Simulation summary

With PBEsol, we obtain for the (001) face of Sc₂InN₃ (space group P4/nmm) (13.6 Å thick layer) an ionization potential of 4.2 eV. With r²SCAN+D3(BJ), we obtain for a 2D slab of SiS (space group Cmc2₁) (1L) an ionization potential of 5.2 eV.